Calculated properties

compound, space group, method, remark, E_f [eV per atom], experiment
ordered Zr0.5Ti0.5O2, "Pmc21, orthorhombic", MACE-MPA-0 (machine-learned potential), doubtful: it relaxed to a cell whose proportions differ from the given one's by over 8%, -3.28, ZrTiO4 (Pbcn): formation enthalpy -2024.1 kJ/mol (298 K)
Ti3Co3SiGe2, "P-62m, hexagonal", PET-OMat-S (machine-learned potential), -, -0.67, -
Hf2TaC3, Immm, DFT-PBEsol, -, -0.95, -
HfTa2NbC4, "I4/mmm, tetragonal", PET-MAD-S 1.6 (machine-learned potential), -, -0.83, -